{"compound": "La3Pt5", "space_group": "P-62m", "system": "(21-31) surface", "method": "DFT (r2SCAN)", "surface energy per unit area [J m⁻²]": 1.1}
{"compound": "chalcopyrite GaAgS2(101)", "method": "DFT (r2SCAN)", "surface energy per unit area [J m⁻²]": 0.5}
{"compound": "Zr2NiAl3 intermetallic", "space_group": "R-3m", "system": "(10-14) facet", "method": "r2SCAN+rVV10", "surface energy per unit area [J m⁻²]": 2.2}
{"compound": "CdSb2", "space_group": "I4122", "system": "(321) surface", "method": "r2SCAN+rVV10", "remark": "may be polar", "surface energy per unit area [J m⁻²]": 0.6}
{"compound": "RuIn3Al8Sb12", "space_group": "P1", "system": "(100) surface", "method": "r2SCAN+rVV10", "surface energy per unit area [J m⁻²]": 0.8}
{"compound": "yttrium rhodium oxide (YRhO3)", "space_group": "Pnma", "system": "(210) facet", "method": "DFT (r2SCAN)", "surface energy per unit area [J m⁻²]": 2.0}
{"compound": "calcium lanthanum titanium oxide (CaLa2TiO6)", "space_group": "P21/c", "system": "(010) facet", "method": "r2SCAN+rVV10", "surface energy per unit area [J m⁻²]": 1.2}
{"compound": "Sc2CoIr5B2", "space_group": "P4/mbm", "system": "(311) surface, no spin", "method": "DFT (r2SCAN)", "surface energy per unit area [J m⁻²]": 2.2}
{"compound": "Si2BP(101)", "space_group": "I-42d", "method": "DFT (r2SCAN)", "remark": "may be polar", "surface energy per unit area [J m⁻²]": 1.7}
{"compound": "cadmium tin telluride (CdSn2Te3)", "space_group": "P-3m1", "system": "(01-11) facet", "method": "r2SCAN+rVV10", "surface energy per unit area [J m⁻²]": 0.4}
{"compound": "Cu3Sn4 intermetallic", "space_group": "C2/m", "system": "(001) facet", "method": "DFT (r2SCAN)", "surface energy per unit area [J m⁻²]": 0.5}
{"compound": "sodium tin selenide (Na2Sn2Se3)", "space_group": "P21/c", "system": "(111) facet", "method": "r2SCAN+rVV10", "surface energy per unit area [J m⁻²]": 0.4}